Calculated properties

Within r²SCAN, ZnTi2Zr2 (Cmmm, #65) (keeping the Zr2Ti2Ag lattice) is found to have a Debye temperature ΘD from the average sound velocity of 308.5 K.
BaSrPb (P4/nmm) was studied in HSE06, where its Debye temperature ΘD from the average sound velocity equals 144.1 K.
Within PBEsol, Ga3Ru7 (C2/m, #12) is found to have a Debye temperature ΘD from the average sound velocity of 373.5 K.
Cr2MoTaC2 (Pm, #6) was studied in PBEsol, where its Debye temperature ΘD from the average sound velocity equals 573.2 K.
Zn6BeSe7 (R3m, #160) was studied in PBEsol, where its Debye temperature ΘD from the average sound velocity equals 288.1 K.
AlNiRhMn (Pmmm, #47) was studied in LDA, where its Debye temperature ΘD from the average sound velocity equals 435.7 K.
Within PET-MAD-S 1.6 (machine-learned potential), Ga4NP2Sb (Pm) is found to have a Debye temperature ΘD from the average sound velocity of 352.4 K.
Within PBEsol, Ni2Co3AgTa2 (Cmmm, #65) is found to have a Debye temperature ΘD from the average sound velocity of 428.9 K.